First-principles data

formula & space group & method & result \\
\hline
Ga2(HPO3)3·4H2O & P2_1 & r2SCAN meta-GGA & average Bader volume of Ga 6.7 Å^3; average Bader volume of H 4.1 Å^3; average Bader volume of P 3.6 Å^3; average Bader volume of O 16.1 Å^3 \\
Zr5In3 & Cmmm & r2SCAN meta-GGA & average Bader volume of Zr 19.6 Å^3; average Bader volume of In 26.8 Å^3 \\
GaMoSbO6 & P4_2nm & r2SCAN meta-GGA & average Bader volume of Ga 7.0 Å^3; average Bader volume of Mo 10.4 Å^3; average Bader volume of Sb 9.2 Å^3; average Bader volume of O 12.1 Å^3 \\
Ti5MoC6 & C2/m & r2SCAN meta-GGA & average Bader volume of Ti 7.8 Å^3; average Bader volume of Mo 11.0 Å^3; average Bader volume of C 11.9 Å^3 \\
Ti2Pd5Pt & Pbam & r2SCAN meta-GGA & average Bader volume of Ti 9.4 Å^3; average Bader volume of Pd 16.2 Å^3; average Bader volume of Pt 18.6 Å^3 \\
CsCuO & Cmcm & r2SCAN+rVV10 & average Bader volume of Cs 38.5 Å^3; average Bader volume of Cu 20.9 Å^3; average Bader volume of O 15.7 Å^3 \\
CdSnGeBr6 & P-31c & r2SCAN+rVV10 & average Bader volume of Cd 17.0 Å^3; average Bader volume of Sn 23.6 Å^3; average Bader volume of Ge 17.4 Å^3; average Bader volume of Br 36.3 Å^3 \\
CaZnSb2 & Pnma & r2SCAN+rVV10 & average Bader volume of Ca 14.9 Å^3; average Bader volume of Zn 16.7 Å^3; average Bader volume of Sb 35.0 Å^3 \\